* YAlGeO5 in Pbam: r2SCAN meta-GGA me*[001] 0.48 m₀, electron effective mass along the b axis 0.53 m₀, effective mass of electrons along the crystallographic a axis 0.56 m₀
* alpha-gallium monotelluride: r2SCAN+rVV10 electron effective mass along the b axis 0.15 m₀, effective mass of electrons along the crystallographic a axis 0.32 m₀, me* (⊥ ab) 1.2 m₀
* Rb2LiCrCl6 in P-3m1: r2SCAN+U+rVV10 effective mass of conduction electrons within the a–b plane 2.8 m₀
* CuWO3F2 in #11: r2SCAN meta-GGA electron effective mass along the b axis 12 m₀, me* (3° from [100]) 19 m₀
* Li3Mn2Cl7 in Cmc21: r2SCAN+U electron effective mass along the b axis 2.5 m₀, me*[001] 2.8 m₀, effective mass of electrons along the crystallographic a axis 25 m₀
* Fr2AgCl5 in #107: r2SCAN+rVV10 effective mass of conduction electrons within the a–b plane 4.5 m₀
* C24H18Cl2N4O2 in #2: r2SCAN+rVV10 conduction-band effective mass 11° off the ac-plane normal 0.90 m₀, me* (9° from [100]) 4.7 m₀
* Ba2CdP2 in Cmc21: r2SCAN+rVV10 me*[001] 0.26 m₀, electron effective mass along the b axis 0.26 m₀, effective mass of electrons along the crystallographic a axis 0.33 m₀
* Ba5(BO3)3(CN) in #20: r2SCAN meta-GGA me*[001] 5.5 m₀
* CaSc2HfS6 in #146: r2SCAN meta-GGA effective mass of conduction electrons within the a–b plane 4.0 m₀, me*[001] 1.6 m₀
* C18H14Cl2N2Pd in C2/c: r2SCAN+rVV10 me* at 8° from c 3.7 m₀, electron effective mass along the b axis 4.3 m₀, electron effective mass at 8° from the normal to the bc plane 8.6 m₀
* BaSbO2Cl in #63: r2SCAN meta-GGA me*[001] 0.53 m₀, effective mass of electrons along the crystallographic a axis 1.1 m₀, electron effective mass along the b axis 2.1 m₀
* TlRh(SO4)2 in C2/m: r2SCAN meta-GGA electron effective mass along the b axis 0.72 m₀, electron effective mass at 8° from [10−1] 2.9 m₀, electron effective mass at 7° from [101] 17 m₀
* plutonium(IV) selenite (Pu(SeO3)2) in #14: r2SCAN meta-GGA me* (4° from [100]) 12 m₀, electron effective mass along the b axis 40 m₀
* barium carbodiimide (BaCN2) in #166: r2SCAN meta-GGA effective mass of conduction electrons within the a–b plane 0.58 m₀, me*[001] 0.61 m₀
* CsLiHgF4 in #11: r2SCAN meta-GGA me* (3° from [100]) 0.62 m₀, electron effective mass along the b axis 0.63 m₀, effective electron mass at 3° to the ab-plane normal 0.92 m₀
* CuCo3(PO4)4 in #6: r2SCAN+U electron effective mass along the b axis 0.53 m₀, [101]-direction electron mass 5.3 m₀, me* (26° from [100]) 32 m₀
* Na3LiU2Te6 in #12: r2SCAN+rVV10 effective mass of electrons along the crystallographic a axis 1.4 m₀, electron effective mass along the b axis 9.4 m₀, me* (⊥ ab) 36 m₀
* TlMn(CO3)2 in #2: r2SCAN+U me* (5° from [100]) 5.8 m₀
* NaCuHfSe3 in #62: r2SCAN meta-GGA electron effective mass along the b axis 0.30 m₀, effective mass of electrons along the crystallographic a axis 2.3 m₀, me*[001] 6.7 m₀
* Pt(NH3)4Cl2 in I4/mmm: r2SCAN+rVV10 effective mass of conduction electrons within the a–b plane 0.54 m₀, me*[001] 0.78 m₀
* Ba2ZnCl6 in #14: r2SCAN+rVV10 electron effective mass along the b axis 0.65 m₀, me* at 10° from c 0.78 m₀, electron effective mass at 10° from the normal to the bc plane 0.93 m₀
* Ca2CeZrAs4 in #10: r2SCAN meta-GGA electron effective mass along the b axis 0.21 m₀, electron effective mass at 3° from [101] 0.31 m₀, electron effective mass at 4° from [10−1] 2.1 m₀
* C10H12N2O6SZn in C2/c: r2SCAN+rVV10 me*[001] 14 m₀